Calculated properties

transition state of the gas-phase ligand exchange Ir(acac)(CO)2 + BCl3 → IrCl(CO)2 + BCl2OC(CH3)(CHC(CH3)(O)), singlet path, step 1 of 2; acac: acetylacetonate by ωB97X-D3(BJ) → imaginary-mode wavenumber (magnitude) 72 cm-1, Hirshfeld partial charge summed over the first reactant's atoms 0.30 e
transition state of the gas-phase reaction Hf(CH3)2Cp2 + cyclo[CH2SiH2CH2SiH2] → Hf(CH2SiH2CH2SiH2(cyclo[CHCHCHCHCH]))(CH3)2Cp, singlet path; second reactant: a molecular model of a carbosilane ring of two Si; surface modeled: a low-k organosilicate by ωB97X-D3(BJ) (remark: another of the model's groups binds in the highest saddle, which may lie too low) → imaginary-mode wavenumber (magnitude) 149 cm-1, length of the additional Hf-Si bond between the two reactants 2.91 Å, Mayer bond order of the extra hafnium–silicon bond connecting the two reactant fragments 0.30, length of the additional Hf-H bond between the two reactants 2.14 Å, Mayer bond order of the extra hafnium–hydrogen bond connecting the two reactant fragments 0.21, length of the additional C-Si bond between the two reactants 2.45 Å
the transition state of the gas-phase ligand exchange Rh(CH2CHCH2)3 + SiH2Cl2 → RhH(CH2CHCH2)2 + SiHCl2CH2CHCH2, singlet path by ωB97X-D3(BJ) → imaginary-mode wavenumber (magnitude) 146 cm-1, length of the additional Rh-Si bond between the two reactants 2.45 Å, Mayer bond order of the extra rhodium–silicon bond connecting the two reactant fragments 0.47, Hirshfeld partial charge summed over the first reactant's atoms 0.24 e
gas-phase silylation TS for MoOCl4 + SiH4 → MoO(SiH3)Cl3 + HCl, on the singlet potential energy surface by ωB97X-V → imaginary-mode wavenumber (magnitude) 816 cm-1, length of the additional Mo-H bond between the two reactants 1.94 Å, Mayer bond order of the extra molybdenum–hydrogen bond connecting the two reactant fragments 0.25, Hirshfeld partial charge summed over the first reactant's atoms -0.10 e
the transition state of the gas-phase oxidative addition Ir(C2H4)Cp + NH3 → IrH(C2H4)(NH2)Cp, singlet path by ωB97X-D3(BJ) → imaginary-mode wavenumber (magnitude) 1223 cm-1, Hirshfeld partial charge summed over the first reactant's atoms 0.05 e
first-order saddle point along the gas-phase oxidative-addition pathway from MoCl4 + N2H4 to Mo(NH2)2Cl4, spin multiplicity 1, reaction step 1/2 by ωB97X-D3(BJ) (remark: spin-contaminated) → imaginary-mode wavenumber (magnitude) 138 cm-1, Hirshfeld partial charge summed over the first reactant's atoms -0.34 e, magnitude of the net spin population on the first reactant's atoms 0.03
transition state for the gas-phase ligand-exchange reaction RuF5 + SiH2Cl2 → RuClF4 + SiH2ClF, quartet path by ωB97X-D3(BJ) → imaginary-mode wavenumber (magnitude) 172 cm-1, Hirshfeld partial charge summed over the first reactant's atoms -0.08 e, total spin population on the atoms of the first reactant 2.94
transition state for the abstraction channel leading to Al(CH2)(CH3)Cl + H2O in the gas-phase reaction of Al(CH3)2Cl with OH, via the spin-doublet route by ωB97X-D3(BJ) → imaginary-mode wavenumber (magnitude) 1271 cm-1, length of the additional Al-O bond between the two reactants 1.86 Å, Mayer bond order of the extra aluminum–oxygen bond connecting the two reactant fragments 0.71, Hirshfeld partial charge summed over the first reactant's atoms 0.09 e, total spin population on the atoms of the first reactant 0.94